Crystal  Theory  Remark  Thermochemical reaction threshold ΔE(0 K) [eV]
Ta⁺ + Br + 2e⁻ channel of gas-phase TaBr electron ionization  ωB97M-V//ωB97X-D3(BJ)  not checked against measurements; a ground state's spin is unsure; an atom's spin-orbit lowering may be too small  11.20
the gas-phase dissociative electron attachment e⁻ + Sn(OH)2 → Sn(OH) + OH⁻  B2GP-PLYP-D3(BJ)//ωB97X-D3(BJ)  not checked against measurements  2.36
gas-phase dissociative ionization e⁻ + InH2(OSiMe3) → InH(OSiMe3) + H⁺ + 2 e⁻  r²SCAN-D4//ωB97X-D3(BJ)  not checked against measurements  16.39
gas-phase EI fragmentation CFCl + e⁻ → [CF]⁺ + Cl + 2e⁻  ωB97M-V//ωB97X-D3(BJ)  -  12.57
gas-phase ion-pair formation e⁻ + GeCl2(OMe) → GeCl(OMe)⁺ + Cl⁻ + e⁻  PBE0-D3(BJ)//ωB97X-D3(BJ)  not checked against measurements  7.96
gas-phase EI fragmentation AsCl2Br + e⁻ → [AsClBr]⁺ + Cl + 2e⁻  CCSD(T)//ωB97X-D3(BJ)  not checked against measurements  11.57
the gas-phase dissociative electron attachment e⁻ + SiMe3(OiPr) → SiMe2(OiPr)⁻ + CH3  r²SCAN-D4//ωB97X-D3(BJ)  not checked against measurements  2.84
gas-phase DEA reaction SiBr4 + e⁻ → SiBr3⁻ + Br  ωB97M-V//ωB97X-D3(BJ)  not checked against measurements  0.54
gas-phase DEA reaction OsOF4 + e⁻ → OsOF3⁻ + F  r²SCAN-D4//ωB97X-D3(BJ)  not checked against measurements  0.81
the gas-phase dissociative electron attachment e⁻ + OsO2Cl2 → OsO2Cl + Cl⁻  CCSD(T)//ωB97X-D3(BJ)  not checked against measurements; some of this molecule's thresholds have a large triples correction  -1.06
gas-phase dissociative ionization e⁻ + SiMe2(iBu) → SiMe(iBu)⁺ + CH3 + 2 e⁻  CCSD(T)//ωB97X-D3(BJ)  not checked against measurements  10.16
gas-phase ion-pair dissociation e⁻ + HfOCl → HfCl⁺ + O⁻ + e⁻  r²SCAN-D4//ωB97X-D3(BJ)  not checked against measurements  13.23